- Hf2 Nb1 Te6 [P3̄1m], P3̄1m ordering, 33% unlike pairs: MS-PBEl (remark: doubtful: it includes the strain energy of another functional's geometry) energy relative to the P-31m order with 67% unlike pairs -4.182 meV/atom